Calculated properties

| Formula | System | Method | Remark | Result |
|---|---|---|---|---|
| amorphous In-Ga-Zn oxide (In:Ga:Zn = 3:2:1) | O atom (bonded to 2 In and 1 Ga; 3.00 Å from the defect) at an O vacancy (charge +2; the missing O was bonded to 2 In, 1 Ga and 1 Zn; nearest metals In at 2.5 Å, Zn at 2.5 Å, In at 2.6 Å, Ga at 3.1 Å and Ga at 3.1 Å) | LAK on r2SCAN geometries | such values missed their lab check; a learned potential made the glass | ¹⁷O quadrupole coupling C_Q (eQV_zz/h) 5.86 MHz |
| Co diffusing along the Σ7 (321) grain boundary with symmetric tilt about [-111] in face-centred cubic Cu | - | r2SCAN | this method missed its lab check | ΔE for moving the solute from its most stable bulk Cu site to the segregation site (negative = downhill) -0.02 eV |